Computed values

Task: estimate the r²SCAN+rVV10 result for Cs2HgSnS4 (space group P-1, no. 2).
Answer: magnetization M 0.00 Bohr magnetons per atom

Task: estimate the DFT (r2SCAN) result for Ba2ZnTaO6 (space group Fm-3m, no. 225).
Answer: magnetization M 0.10 Bohr magnetons per atom

Q: What does DFT (r2SCAN) give for Pb3BiTe4 (space group Pm-3m, no. 221) (remark: the magnetic order is undecided)?
A: The magnetization M is 0.01 Bohr magnetons per atom.

Q: What does DFT (r2SCAN) give for Li6Zn6V5SbO24 (space group P1, no. 1)?
A: The magnetization M is 0.00 Bohr magnetons per atom.

Q: What does DFT (r2SCAN) give for Zn3N2 (space group P63mc)?
A: The magnetization M is 0.00 Bohr magnetons per atom.

Q: What does DFT (r2SCAN) give for Cd2Sn7Te10 (space group R3m, no. 160)?
A: The magnetization M is 0.00 Bohr magnetons per atom.

Task: estimate the DFT (PBEsol) result for BeGa2SiN4 (space group I-4, no. 82).
Answer: magnetization M 0.00 Bohr magnetons per atom

Q: What does r²SCAN+rVV10 give for K2Pd (space group Fm-3m, no. 225)?
A: The magnetization M is 0.00 Bohr magnetons per atom.

Task: estimate the hybrid DFT (HSE06) result for Zn5NiS5 (space group I-4).
Answer: magnetization M 0.00 Bohr magnetons per atom

Task: estimate the DFT (r2SCAN) result for KNaTiGeO5 (space group Cmme, no. 67).
Answer: magnetization M 0.00 Bohr magnetons per atom

Q: What does DFT (r2SCAN) give for CaLuSi2 (space group Pmmn)?
A: The magnetization M is 0.00 Bohr magnetons per atom.

Task: estimate the DFT (r2SCAN) result for CoGa5(BO3)6 (space group P-3, no. 147).
Answer: magnetization M 0.00 Bohr magnetons per atom